Computed values

Within r²SCAN, the (11-20) surface plane of Pt-Ga-Al compound Pt2Ga2Al (space group P-3m1) is found to have a work function Φ of 4.86 eV.

Within GGA-PBEsol, the (001) surface plane of osmium gallium silicide Os4GaSi3 (space group P4/mmm) is found to have a work function Φ of 4.28 eV.